DFT results

crystal; case; method; remark; change in work function on coating [eV]
bare Ta(110); ordered monolayer of the phosphonic acid C8H19O3P (R-PO(OH)2 → RPO3* + H2, R = octyl), 5.21 molecules per nm², 2 per cell; rev-vdW-DF2; "this kind of calculation missed its lab check; such changes were mostly too negative"; -2.98
bare NiAl(110); ordered monolayer of the carboxylic acid C12H25NO2 (R-COOH → RCOO* + ½ H2, R = 11-aminoundecyl), 4.33 molecules per nm², 1 per cell; r2SCAN+rVV10 on rev-vdW-DF2 geometries; "this kind of calculation missed its lab check; such changes were mostly too negative"; -2.76